The Sb_Ge defect (site 1 of 3) in ordered Sn₀.₅Ge₀.₅ (P3m1) (on 1 of 12 sublattice sites) was studied in r2SCAN, where its a-axis length equals 4.387 Å, its unit cell dimension c equals 10.74 Å, its average distance from the impurity site to the 4 nearest atoms equals 2.854 Å and its change in average atomic volume equals 2.831 %.
The I_Te defect (site 1 of 5) in BiSb₃SeTe₅ (Cm) (on 1 of 15 sublattice sites) was studied in PBE+D3(BJ), where its a-axis length equals 7.536 Å, its lattice parameter b equals 4.284 Å, its unit cell dimension c equals 19.62 Å, its average distance from the impurity site to the 3 nearest atoms equals 3.197 Å and its change in average atomic volume equals 1.104 %.
The S_Se defect in a sheet of GeSe (germanium selenide) (on 1 of 18 sublattice sites) was studied in PBE, where its a-axis length equals 3.960 Å, its lattice parameter b equals 4.264 Å, its out-of-plane distance between the outermost atoms equals 2.656 Å, its average distance from the impurity site to the 3 nearest atoms equals 2.482 Å and its relative variation of the area per atom equals -0.261 %.
In experiments on Ir (Fm-3m), a = 3.84 Å (fcc, 298 K) and the density is 22.4 g/cm³ (298 K, rounded value). fcc iridium was studied in PBEsol, where its a-axis length equals 3.831 Å, its volumetric mass density equals 22.70 g/cm³, its mean NN distance equals 2.709 Å and its minimum nearest-neighbour distance equals 2.709 Å.
WGeSi (I4mm) was studied in PBE, where its a-axis length equals 3.286 Å, its unit cell dimension c equals 8.078 Å, its volumetric mass density equals 10.83 g/cm³, its mean NN distance equals 2.645 Å and its minimum nearest-neighbour distance equals 2.642 Å.
The Bi_Se defect (next to 2 Be and 2 Cd) in BeCd₂HgSe₄ (Pmm2) (on 1 of 16 sublattice sites) was studied in PBEsol, where its a-axis length equals 4.146 Å, its lattice parameter b equals 8.137 Å, its unit cell dimension c equals 6.041 Å, its average distance from the impurity site to the 4 nearest atoms equals 2.694 Å and its change in average atomic volume equals 1.657 %.
When NiSi2 (Fm-3m) is measured, a = 5.395 Å (fluorite) and the density is 4.8 g/cm³ (300 K). Within PBE, fluorite-type nickel disilicide is found to have an a-axis length of 5.449 Å, a volumetric mass density of 4.715 g/cm³, a mean NN distance of 2.360 Å and an average distance from Ni to its 8 nearest neighbors of 2.360 Å.
TaWN₂ (P3m1) was studied in LDA, where its a-axis length equals 3.018 Å.
As measured, CaAl2 (Fd-3m) has a = 8.02 Å (C15 Laves). Within r2SCAN, C15 CaAl2 (Fd-3m) is found to have an a-axis length of 7.985 Å.
Within PBEsol, the Zn_Al defect in ordered Ga₀.₅Al₀.₅P (P3m1) (on 1 of 9 sublattice sites) is found to have an a-axis length of 3.835 Å, a unit cell dimension c of 6.346 Å, an average distance from the impurity site to the 4 nearest atoms of 2.340 Å and a change in average atomic volume of -0.367 %.
Within PBE, the Cu_Mg defect (site 2 of 2) in Mg₂AlNbO₆ (R3) (on 1 of 8 sublattice sites) is found to have an a-axis length of 5.091 Å, a unit cell dimension c of 13.98 Å, an average distance from the impurity site to the 6 nearest atoms of 2.136 Å and a change in average atomic volume of 0.058 %.
ZnHfO₃ (R3c) was studied in r2SCAN, where its a-axis length equals 5.274 Å, its unit cell dimension c equals 14.29 Å, its volumetric mass density equals 8.451 g/cm³ and its mean NN distance equals 2.004 Å.
A (010) film of Ti2SiGe (about 7 Å thick (on the ordered crystal's own axes)) was studied in PBEsol, where its a-axis length equals 4.380 Å, its lattice parameter b equals 8.385 Å, its mean NN distance equals 2.613 Å and its out-of-plane distance between the outermost atoms equals 5.617 Å.
Within PBE+D3(BJ), the P_Se defect in ordered AlSe₀.₅S₀.₅ (P-6m2) (on 1 of 18 sublattice sites) is found to have an a-axis length of 3.646 Å, a unit cell dimension c of 15.95 Å, an average distance from the impurity site to the 3 nearest atoms of 2.300 Å and a change in average atomic volume of -0.377 %.
Fe substituting for Mo in Nb2WMoS8 (Pmm2) (1 in 4) was studied in PBE+D3(BJ) (remark: doubtful), where its a-axis length equals 3.223 Å, its lattice parameter b equals 11.93 Å, its unit cell dimension c equals 5.582 Å, its average distance from the impurity site to the 6 nearest atoms equals 2.307 Å and its change in average atomic volume equals -0.857 %.
SiAl2 (I4/mmm) was studied in PBE (remark: doubtful: the k-mesh, or the interpolation on it, may be too coarse), where its a-axis length equals 2.848 Å and its unit cell dimension c equals 11.56 Å.